Calculated properties

1. Föppl-structure LiO, (11$\bar{2}$0) in-plane biaxial strain of +2%: DFT (PBEsol) minimum optical phonon frequency ω$_{min}$ at the Γ point (imaginary modes negative) 110.2 cm⁻¹, relative permittivity ε$_{r}$ (electronic contribution, averaged over directions) 3.125, direction-averaged n(0) 1.768
2. V$_{7}$Re (No. 139): r2SCAN meta-GGA minimum optical phonon frequency ω$_{min}$ at the Γ point (imaginary modes negative) 144.8 cm⁻¹
3. BaCaOSe (No. 186), fixed BaCaOS cell: LC-ωPBE minimum optical phonon frequency ω$_{min}$ at the Γ point (imaginary modes negative) 51.19 cm⁻¹
4. Sc$_{3}$InYN$_{5}$ (No. 160): r2SCAN meta-GGA minimum optical phonon frequency ω$_{min}$ at the Γ point (imaginary modes negative) 90.98 cm⁻¹, isotropic average of the lattice thermal conductivity tensor at 300 K 10.51 W/(m K), 300 K lattice thermal conductivity (LTC) transverse to the c axis 11.88 W/(m K), lattice thermal conductivity κ$_{L}$ along c at 300 K 7.788 W/(m K), average κ$_{L}$ at 300 K (isotopically pure) 10.52 W/(m K)
5. 1T-HfSe$_{2}$ (No. 164), under uniaxial strain of -0.8% in the [11$\bar{2}$0] direction: HSE06+D3(BJ) minimum optical phonon frequency ω$_{min}$ at the Γ point (imaginary modes negative) 111.0 cm⁻¹
6. Hg$_{2}$ZnSe$_{3}$ (No. 156), under 8 GPa pressure: Stillinger-Weber (force field) minimum optical phonon frequency ω$_{min}$ at the Γ point (imaginary modes negative) 40.87 cm⁻¹
7. BeZnTe2 (P-4m2): DFT (PBEsol) minimum optical phonon frequency ω$_{min}$ at the Γ point (imaginary modes negative) 72.00 cm⁻¹, relative permittivity ε$_{r}$ (electronic contribution, averaged over directions) 8.235, lattice thermal conductivity κ$_{L}$ along c at 300 K 18.82 W/(m K), direction-averaged n(0) 2.870
8. Nb8Au (I4/mmm): GFN1-xTB (tight binding) minimum optical phonon frequency ω$_{min}$ at the Γ point (imaginary modes negative) 45.59 cm⁻¹
9. W$_{5}$Ta$_{4}$ (No. 12), fixed W$_{5}$Mo$_{4}$ cell: r2SCAN meta-GGA minimum optical phonon frequency ω$_{min}$ at the Γ point (imaginary modes negative) 90.20 cm⁻¹
10. CdZn$_{3}$O$_{4}$ (No. 160), (11$\bar{2}$0) in-plane biaxial strain of -0.8%: DFT (PBEsol) minimum optical phonon frequency ω$_{min}$ at the Γ point (imaginary modes negative) 38.72 cm⁻¹
11. BaMg$_{2}$P$_{2}$O$_{8}$ (No. 148): r2SCAN meta-GGA minimum optical phonon frequency ω$_{min}$ at the Γ point (imaginary modes negative) 90.55 cm⁻¹, relative permittivity ε$_{r}$ (electronic contribution, averaged over directions) 2.740, direction-averaged n(0) 1.655, optical birefringence (extraordinary minus ordinary) -0.002
12. PdNiTe$_{4}$ (No. 10), [001]–[010] shear strain: +4.5%: rVV10 minimum optical phonon frequency ω$_{min}$ at the Γ point (imaginary modes negative) 62.20 cm⁻¹
13. PdAlO$_{2}$ (No. 166): BEEF-vdW minimum optical phonon frequency ω$_{min}$ at the Γ point (imaginary modes negative) 164.7 cm⁻¹
14. NbWVO$_{9}$ (No. 156): PET-OMat-S (machine-learned potential) minimum optical phonon frequency ω$_{min}$ at the Γ point (imaginary modes negative) 98.55 cm⁻¹
15. Ba$_{2}$FeO$_{2}$F$_{2}$ (No. 139), fixed Sr$_{2}$FeO$_{2}$F$_{2}$ cell: HSE06 hybrid DFT minimum optical phonon frequency ω$_{min}$ at the Γ point (imaginary modes negative) 103.3 cm⁻¹
16. Ca2CdZnTe2Se2 (Pmm2): MACE-MPA-0+D3(BJ) (machine-learned potential) minimum optical phonon frequency ω$_{min}$ at the Γ point (imaginary modes negative) 17.67 cm⁻¹
17. PtNi$_{2}$Si$_{4}$ (No. 166): r2SCAN meta-GGA minimum optical phonon frequency ω$_{min}$ at the Γ point (imaginary modes negative) 69.72 cm⁻¹
18. SrIrCuZn (No. 160): DFT (PBEsol) minimum optical phonon frequency ω$_{min}$ at the Γ point (imaginary modes negative) 64.28 cm⁻¹, e-ph resistivity at 300 K (I ∥ ab) 14.24 μΩ cm, phonon-limited resistivity along the c axis at 300 K 50.71 μΩ cm, electron-phonon coupling parameter 0.234, electron MFP at 300 K 9.869 nm
19. Cd2PbS2Te (Imm2), on the lattice of Cd2HgS2Te: DFT (PBEsol) minimum optical phonon frequency ω$_{min}$ at the Γ point (imaginary modes negative) -26.29 cm⁻¹
20. RuCu (P4mm): DFT (PBEsol) minimum optical phonon frequency ω$_{min}$ at the Γ point (imaginary modes negative) 89.68 cm⁻¹, e-ph resistivity at 300 K (I ∥ ab) 16.14 μΩ cm, phonon-limited resistivity along the c axis at 300 K 60.98 μΩ cm, electron-phonon coupling parameter 0.870, electron MFP at 300 K 4.085 nm
21. AlBN$_{2}$ (No. 6), under uniaxial strain of +1% in the [100] direction: DFT-LDA minimum optical phonon frequency ω$_{min}$ at the Γ point (imaginary modes negative) 279.9 cm⁻¹
22. RbReCl$_{6}$ (No. 148), +1% (10$\bar{1}$0) biaxial strain, out-of-plane dimension fixed: SevenNet-0 (machine-learned potential) minimum optical phonon frequency ω$_{min}$ at the Γ point (imaginary modes negative) 23.12 cm⁻¹
23. hexagonal close-packed Al: DFT (PBEsol) minimum optical phonon frequency ω$_{min}$ at the Γ point (imaginary modes negative) 146.9 cm⁻¹
24. B$_{2}$PAs (No. 122), under uniaxial strain of -1.5% in the [110] direction: DFT (PBEsol) minimum optical phonon frequency ω$_{min}$ at the Γ point (imaginary modes negative) 212.7 cm⁻¹
25. MgHf$_{3}$O$_{4}$ (No. 221), fixed MgHf$_{3}$N$_{4}$ cell: r2SCAN meta-GGA minimum optical phonon frequency ω$_{min}$ at the Γ point (imaginary modes negative) -434.9 cm⁻¹
26. IrNiCu (No. 107): r2SCAN meta-GGA minimum optical phonon frequency ω$_{min}$ at the Γ point (imaginary modes negative) 140.1 cm⁻¹
27. InSbGeTe$_{4}$ (No. 160), +2% (0001) biaxial strain, out-of-plane dimension fixed: r²SCAN+rVV10 minimum optical phonon frequency ω$_{min}$ at the Γ point (imaginary modes negative) -42.80 cm⁻¹
28. As$_{2}$Se$_{3}$ (No. 12), under uniaxial strain of +3% in the [100] direction: rVV10 minimum optical phonon frequency ω$_{min}$ at the Γ point (imaginary modes negative) 45.42 cm⁻¹
29. WGe$_{2}$ (No. 139): vdW-DF minimum optical phonon frequency ω$_{min}$ at the Γ point (imaginary modes negative) 140.9 cm⁻¹
30. LiFeO$_{3}$ (No. 148): r2SCAN meta-GGA minimum optical phonon frequency ω$_{min}$ at the Γ point (imaginary modes negative) 203.4 cm⁻¹
31. Sn$_{5}$CdS$_{6}$ (No. 12): DFT (PBEsol) minimum optical phonon frequency ω$_{min}$ at the Γ point (imaginary modes negative) 35.51 cm⁻¹
32. GaAl2P3 (P3m1), -3.6% biaxial strain in the (0001) plane: DFT (PBEsol) minimum optical phonon frequency ω$_{min}$ at the Γ point (imaginary modes negative) 78.09 cm⁻¹, isotropic average of the lattice thermal conductivity tensor at 300 K 43.44 W/(m K), 300 K lattice thermal conductivity (LTC) transverse to the c axis 48.03 W/(m K), lattice thermal conductivity κ$_{L}$ along c at 300 K 34.25 W/(m K), average κ$_{L}$ at 300 K (isotopically pure) 44.58 W/(m K)